Calculated properties

RhNiP [P-62m], (10-10) surface, 5.1 Å film
functional: GGA-PBEsol
density of states within about 0.2 eV of the Fermi energy: 0.748 states/eV per atom

NbCoGe [#186]
functional: DFT-LDA
remark: doubtful: the average over energy may be far from the value at the Fermi level itself, and can even change the other way
density of states within about 0.2 eV of the Fermi energy: 0.266 states/eV per atom

TiRh [#63]
functional: LDA (VWN)
density of states within about 0.2 eV of the Fermi energy: 0.637 states/eV per atom

NbPt2 [#71], (110) facet, 11.4 Å thick layer
functional: HISS
density of states within about 0.2 eV of the Fermi energy: 0.482 states/eV per atom

MgNi2P2 [#139], (100) facet, 9.6 Å thick layer
functional: DFT-LDA
remark: doubtful
density of states within about 0.2 eV of the Fermi energy: 0.488 states/eV per atom

LaRu2B2, (010)-oriented slab, approximately 9 Å thick
functional: GGA-PBEsol
density of states within about 0.2 eV of the Fermi energy: 0.612 states/eV per atom

La3B2N4, (100) film, about 7 Å thick, with Y for the outermost La
functional: GGA-PBEsol
density of states within about 0.2 eV of the Fermi energy: 0.337 states/eV per atom

AuAsTe [Pnma], (110) surface, 8.5 Å film
functional: GGA-PBEsol
density of states within about 0.2 eV of the Fermi energy: 0.453 states/eV per atom